Task: estimate the DFT (r2SCAN) result for Ni7Sn (Fm-3m).
Answer: d_NN(Ni–Ni) 2.54 Å and nearest-neighbour Ni–Sn distance 2.54 Å

Q: What does hybrid DFT (HSE06) give for Cs2As2H5 (Cc)?
A: The calculated band gap is 0.0 eV.

Task: estimate the DFT (r2SCAN) result for RbEuIrH6 (F-43m).
Answer: electron occupation of the 5d subshell per iridium atom 8.0, Ir 5d-band center vs. VBM (occupied states) -3.74 eV, electron occupation of the 1s subshell per hydrogen atom 1.2 and H 1s-band center vs. VBM (occupied states) -4.86 eV

Task: estimate the DFT (r2SCAN) result for Cu2Au3 (C2/m).
Answer: ρλ along the worst axis 10.1 ×10⁻¹⁶ Ω m²

Q: What does DFT (r2SCAN) give for BaMgPdAl (R3m)?
A: The Re(ε) at 633 nm is -8.1 and the imaginary part of the dielectric function at 633 nm is 6.6.

Q: What does DFT (r2SCAN) give for HfRh2Cu (P4/mmm)?
A: The nearest-neighbour Hf–Rh distance is 2.70 Å and the nearest-neighbour Rh–Cu distance is 2.70 Å.

Task: estimate the DFT (r2SCAN) result for Ta6Mo (R-3m).
Answer: reflectance at a wavelength of 450 nm 48 %, reflectance at a wavelength of 550 nm 46 %, reflectance at a wavelength of 633 nm 47 % and reflectance at a wavelength of 650 nm 48 %

Q: What does DFT (r2SCAN) give for La5Au3 (P63/mcm)?
A: The reflectance at a wavelength of 450 nm is 58 %, the reflectance at a wavelength of 550 nm is 67 %, the reflectance at a wavelength of 633 nm is 70 % and the reflectance at a wavelength of 650 nm is 70 %.